Nb2Cr4C3 (P4mm) by r²SCAN -> largest atomic magnetic moment 2.41 μB, magnetisation μ0M 0.00 T, magnitude of the spin polarisation of the Fermi-level density of states 0.00 %
gadolinium palladium gold selenide (Gd2PdAuSe5) (P-1, triclinic) by r2SCAN+rVV10 (remark: the magnetic order is undecided) -> largest atomic magnetic moment 7.01 μB, magnetisation μ0M 0.00 T, magnitude of the spin polarisation of the Fermi-level density of states 0.00 %, energy of the lowest non-ferromagnetic order relative to the ferromagnetic state -2 meV per magnetic atom
Sr2Ti2AsF5 (P4/nmm, tetragonal) by r2SCAN+U -> largest atomic magnetic moment 1.44 μB, magnetisation μ0M 0.00 T, magnitude of the spin polarisation of the Fermi-level density of states 0.00 %
Mn-Cu compound Mn2Cu (Immm, orthorhombic) by r²SCAN -> largest atomic magnetic moment 3.68 μB, magnetisation μ0M 0.00 T, magnitude of the spin polarisation of the Fermi-level density of states 0.00 %
strontium copper zinc fluoride (SrCuZnF7) (P2_1/c, monoclinic) by r²SCAN -> largest atomic magnetic moment 1.20 μB, magnetisation μ0M 0.00 T, energy of the lowest non-ferromagnetic order relative to the ferromagnetic state -4.1 meV per magnetic atom
iron molybdenum fluoride (FeMoF6) (P2/c, monoclinic) by r2SCAN+U -> largest atomic magnetic moment 4.07 μB, magnetisation μ0M 0.00 T, energy of the lowest non-ferromagnetic order relative to the ferromagnetic state -81 meV per magnetic atom
strontium nickel oxide (Sr4Ni2O7) (Cmce, orthorhombic) by r2SCAN+U (remark: the magnetic order is undecided) -> largest atomic magnetic moment 1.04 μB, magnetisation μ0M 0.13 T, energy of the lowest non-ferromagnetic order relative to the ferromagnetic state 1 meV per magnetic atom
Mn3Se2S (Cmcm, orthorhombic) by r2SCAN+rVV10 -> largest atomic magnetic moment 4.27 μB, magnetisation μ0M 0.00 T, energy of the lowest non-ferromagnetic order relative to the ferromagnetic state -205 meV per magnetic atom
lanthanum cobalt aluminum oxide (LaCo2AlO5) (P-1, triclinic) by HSE06 (remark: the magnetic order is undecided) -> largest atomic magnetic moment 2.62 μB, magnetisation μ0M 0.00 T, energy of the lowest non-ferromagnetic order relative to the ferromagnetic state -36 meV per magnetic atom
V2SiSe5 (P-1, triclinic) by r2SCAN+rVV10 (remark: the magnetic order is undecided) -> largest atomic magnetic moment 2.09 μB, magnetisation μ0M 0.25 T, magnitude of the spin polarisation of the Fermi-level density of states 100 %, energy of the lowest non-ferromagnetic order relative to the ferromagnetic state 0.0 meV per magnetic atom
strontium iron carbide (SrFeC) (P2_1/c, monoclinic) by r²SCAN -> largest atomic magnetic moment 2.24 μB, magnetisation μ0M 0.00 T, energy of the lowest non-ferromagnetic order relative to the ferromagnetic state -303 meV per magnetic atom
LaVAl2 (P-1) by r²SCAN (remark: the magnetic order is undecided) -> largest atomic magnetic moment 2.44 μB, magnetisation μ0M 0.00 T, magnitude of the spin polarisation of the Fermi-level density of states 0.00 %
Ba-V-Ag compound BaVAg6 (C2/m, monoclinic) by r²SCAN -> largest atomic magnetic moment 1.90 μB, magnetisation μ0M 0.00 T, magnitude of the spin polarisation of the Fermi-level density of states 0.00 %
zirconium vanadium chromium arsenide (Zr3V2CrAs3) (I4/mmm, tetragonal) by PBEsol -> largest atomic magnetic moment 1.48 μB, magnetisation μ0M 0.00 T, magnitude of the spin polarisation of the Fermi-level density of states 0.00 %, energy of the lowest non-ferromagnetic order relative to the ferromagnetic state -51 meV per magnetic atom
Nb-V-Mn compound Nb4V3Mn11 (P4/mmm, tetragonal) by r²SCAN -> largest atomic magnetic moment 3.62 μB, magnetisation μ0M 0.07 T, magnitude of the spin polarisation of the Fermi-level density of states 24 %
Cs2Na2Tc2O3(PO4)2 (R32, rhombohedral) by HSE06 -> largest atomic magnetic moment 1.41 μB, magnetisation μ0M 0.00 T, energy of the lowest non-ferromagnetic order relative to the ferromagnetic state -322 meV per magnetic atom
marcasite-type nickel diselenide (Pnnm, orthorhombic) by r2SCAN+rVV10 -> largest atomic magnetic moment 1.15 μB, magnetisation μ0M 0.00 T, energy of the lowest non-ferromagnetic order relative to the ferromagnetic state -139 meV per magnetic atom
Ni2PdF6 (P42/mnm) by HSE06 -> largest atomic magnetic moment 1.76 μB, magnetisation μ0M 0.00 T, energy of the lowest non-ferromagnetic order relative to the ferromagnetic state -27 meV per magnetic atom
hafnium iron aluminum hydride (HfFeAlH) (C2/m, monoclinic) by r²SCAN -> largest atomic magnetic moment 1.90 μB, magnetisation μ0M 0.00 T, magnitude of the spin polarisation of the Fermi-level density of states 0.00 %, energy of the lowest non-ferromagnetic order relative to the ferromagnetic state -9 meV per magnetic atom
Lu-Mo-Fe compound Lu2MoFe3 (P6_3/mmc, hexagonal) by r²SCAN -> largest atomic magnetic moment 2.49 μB, magnetisation μ0M 0.00 T, magnitude of the spin polarisation of the Fermi-level density of states 0.00 %, energy of the lowest non-ferromagnetic order relative to the ferromagnetic state -88 meV per magnetic atom
lanthanum manganese iridium nitride (La2MnIrN4) (P2_1/c, monoclinic) by r²SCAN -> largest atomic magnetic moment 1.95 μB, magnetisation μ0M 0.00 T, magnitude of the spin polarisation of the Fermi-level density of states 0.00 %, energy of the lowest non-ferromagnetic order relative to the ferromagnetic state -5 meV per magnetic atom
hafnium ruthenium tantalum oxide (HfRuTaO7) (P2_1/c, monoclinic) by r2SCAN+rVV10 -> largest atomic magnetic moment 1.08 μB, magnetisation μ0M 0.00 T, energy of the lowest non-ferromagnetic order relative to the ferromagnetic state -148 meV per magnetic atom
barium cobalt iron nitride (Ba4CoFeN4) (P2_1/m, monoclinic) by r²SCAN -> largest atomic magnetic moment 1.59 μB, magnetisation μ0M 0.00 T
manganese iridium palladium silicide (Mn4Ir2Pd4Si) (I4mm, tetragonal) by r²SCAN -> largest atomic magnetic moment 3.94 μB, magnetisation μ0M 0.00 T, magnitude of the spin polarisation of the Fermi-level density of states 0.00 %, energy of the lowest non-ferromagnetic order relative to the ferromagnetic state -213.2 meV per magnetic atom